bare (110)-oriented tantalum surface, surface Ta atom (bonded to 10 Ta, and to C and Ru of the adsorbate; level with the adsorbate-free surface's top heavy atom; one of 3 alike) beside the adsorbed product of the step Ru(dmbd)(CO)3 → Ru(dmbd)(CO)2* + CO* (dmbd = 2,3-dimethylbutadiene), adsorbed at an areal density of 0.81/nm²
functional: r²SCAN+rVV10
remark: the product may have lower forms
shortest Ta-Ta bond distance: 2.77 Å
longest Ta-Ta bond distance: 3.48 Å
d(Ta–C_ads): 2.13 Å
d(Ta–Ru_ads): 2.74 Å